First-principles data

PBE+D3(BJ) run on TaTiSe4 (P-6m2, hexagonal) finished: density ρ = 7.090 g/cc, nearest-neighbor distance averaged over all atoms = 2.578 Å, unit-cell edge length a = 3.435 Å, c lattice constant = 12.48 Å, average distance from the Ti site to its 6 nearest neighbors = 2.558 Å
DFT-PBEsol run on MnCo2 (P-3m1, trigonal) finished: density ρ = 9.583 g/cc, nearest-neighbor distance averaged over all atoms = 2.401 Å, unit-cell edge length a = 2.413 Å, c lattice constant = 5.937 Å, average distance from the Mn site to its 12 nearest neighbors = 2.407 Å
DFT-PBEsol run on SrMg2Bi2 (P-3m1, trigonal) finished: density ρ = 5.871 g/cc, nearest-neighbor distance averaged over all atoms = 3.025 Å, unit-cell edge length a = 4.791 Å, c lattice constant = 7.886 Å, average distance from the Sr site to its 6 nearest neighbors = 3.399 Å
DFT-PBEsol run on corundum V2O3 (R-3c) finished: density ρ = 5.297 g/cc, nearest-neighbor distance averaged over all atoms = 1.949 Å, unit-cell edge length a = 4.780 Å, c lattice constant = 14.24 Å, average distance from the V site to its 6 nearest neighbors = 1.982 Å; vs experimental value: density 4.87 g/cm³ (293 K), a = 4.955 Å (corundum)
DFT (LDA) run on Cu4WO4 (I4/mmm, tetragonal) finished: density ρ = 8.999 g/cc, nearest-neighbor distance averaged over all atoms = 2.000 Å, unit-cell edge length a = 6.660 Å, c lattice constant = 4.177 Å, average distance from the Cu site to its 6 nearest neighbors = 2.230 Å
DFT-PBE run on hcp niobium finished: density ρ = 8.296 g/cc, nearest-neighbor distance averaged over all atoms = 2.864 Å, unit-cell edge length a = 2.864 Å, c lattice constant = 5.237 Å, shortest Nb–X distance (X any atom) = 2.864 Å; vs experimental value: Nb (Im-3m): density 8.57 g/cm³ (at STP)
DFT-PBEsol run on MnNi2Sb (P63/mmc, hexagonal) finished: density ρ = 8.682 g/cc, nearest-neighbor distance averaged over all atoms = 2.488 Å, unit-cell edge length a = 4.131 Å, c lattice constant = 7.611 Å, average distance from the Mn site to its 14 nearest neighbors = 2.825 Å
DFT-PBE run on Ni2CuPb (P3m1) finished: density ρ = 11.22 g/cc, nearest-neighbor distance averaged over all atoms = 2.610 Å, unit-cell edge length a = 4.327 Å, c lattice constant = 10.62 Å
DFT (r2SCAN) run on YGa3 (Pm-3m, cubic) finished: density ρ = 6.460 g/cc, nearest-neighbor distance averaged over all atoms = 3.003 Å, unit-cell edge length a = 4.247 Å, average distance from the Y site to its 12 nearest neighbors = 3.003 Å
DFT-PBE run on AgCu5Pb2 (Amm2, orthorhombic) finished: density ρ = 10.24 g/cc, nearest-neighbor distance averaged over all atoms = 2.653 Å, unit-cell edge length a = 4.338 Å, lattice constant b = 6.127 Å, c lattice constant = 10.25 Å, average distance from the Pb site to its 12 nearest neighbors = 2.976 Å
DFT (LDA) run on ZrSi2O6 (C222, orthorhombic) finished: density ρ = 2.697 g/cc, nearest-neighbor distance averaged over all atoms = 1.641 Å, unit-cell edge length a = 5.126 Å, lattice constant b = 9.821 Å, c lattice constant = 5.954 Å, average distance from the Zr site to its 4 nearest neighbors = 1.934 Å
DFT-PBEsol run on LiSbTe2 (Pnnm, orthorhombic) finished: density ρ = 5.714 g/cc, nearest-neighbor distance averaged over all atoms = 3.016 Å
DFT-PBEsol run on cubic cesium lead bromide finished: density ρ = 4.743 g/cc, nearest-neighbor distance averaged over all atoms = 3.182 Å, unit-cell edge length a = 5.877 Å, average distance from the Br site to its 2 nearest neighbors = 2.939 Å; vs experimental value: a = 5.874 Å (perovskite, high-temperature form); CsPbBr3 (orthorhombic, Pnma): density 4.87 g/cm³ (300 K)
DFT-PBE run on strontium disilicide (P-3m1, trigonal) finished: density ρ = 3.361 g/cc, nearest-neighbor distance averaged over all atoms = 2.681 Å, unit-cell edge length a = 3.985 Å, c lattice constant = 5.165 Å, average distance from the Sr site to its 6 nearest neighbors = 3.173 Å; vs experimental value: SrSi2 (cubic, P4332): density 3.35 g/cm³
rev-vdW-DF2 run on Cr2Se2Te (R3m, rhombohedral) finished: density ρ = 6.083 g/cc, nearest-neighbor distance averaged over all atoms = 2.584 Å, unit-cell edge length a = 3.679 Å, c lattice constant = 27.21 Å, average distance from the Cr site to its 6 nearest neighbors = 2.613 Å
DFT-PBE run on GeTiN2 (R-3m) finished: density ρ = 5.555 g/cc, nearest-neighbor distance averaged over all atoms = 2.175 Å, unit-cell edge length a = 3.055 Å, c lattice constant = 16.48 Å, average distance from the Ge site to its 6 nearest neighbors = 2.375 Å
PBE+D3(BJ) run on ordered In0.5Ga0.5Te (P-6m2, hexagonal) finished: density ρ = 5.618 g/cc, nearest-neighbor distance averaged over all atoms = 2.694 Å, unit-cell edge length a = 4.198 Å, c lattice constant = 17.03 Å, average distance from the Te site to its 3 nearest neighbors = 2.774 Å
DFT-PBEsol run on In2AlAs3 (P3m1, trigonal) finished: density ρ = 5.053 g/cc, nearest-neighbor distance averaged over all atoms = 2.542 Å, unit-cell edge length a = 4.208 Å, c lattice constant = 10.31 Å, average As-site bond length (first coordination sphere) = 2.570 Å
DFT-PBEsol run on CrTiN2 (R-3m, rhombohedral) finished: density ρ = 6.004 g/cc, nearest-neighbor distance averaged over all atoms = 2.059 Å, unit-cell edge length a = 2.978 Å, c lattice constant = 13.81 Å, average distance from the Ti site to its 6 nearest neighbors = 2.090 Å
PBE+D3(BJ) run on SnSeTe (P3m1, trigonal) finished: density ρ = 6.613 g/cc, nearest-neighbor distance averaged over all atoms = 2.870 Å, unit-cell edge length a = 4.079 Å, c lattice constant = 17.00 Å, average distance from the Sn site to its 6 nearest neighbors = 2.897 Å
PBE+D3(BJ) run on ZrF4 (Ccce) finished: density ρ = 4.450 g/cc, nearest-neighbor distance averaged over all atoms = 2.126 Å, unit-cell edge length a = 5.012 Å, lattice constant b = 9.969 Å, c lattice constant = 4.995 Å, average F-site bond length (first coordination sphere) = 2.131 Å; vs experimental value: ZrF4 (C2/c): density 4.5 g/cm³
DFT (r2SCAN) run on KAu2BN2 (I4/mmm, tetragonal) finished: density ρ = 8.414 g/cc, nearest-neighbor distance averaged over all atoms = 1.986 Å, unit-cell edge length a = 4.134 Å, c lattice constant = 10.90 Å, average distance from the Au site to its 4 nearest neighbors = 2.489 Å
DFT-PBEsol run on Pb2HfNbO6 (I4mm) finished: density ρ = 9.551 g/cc, nearest-neighbor distance averaged over all atoms = 2.142 Å, unit-cell edge length a = 5.775 Å, c lattice constant = 8.151 Å, average distance from the Nb site to its 6 nearest neighbors = 2.012 Å
DFT-PBEsol run on CoZnS2 (Cm) finished: density ρ = 4.471 g/cc, nearest-neighbor distance averaged over all atoms = 2.220 Å, unit-cell edge length a = 6.254 Å, lattice constant b = 3.652 Å, c lattice constant = 6.129 Å, β angle of the conventional unit cell = 90.42 degrees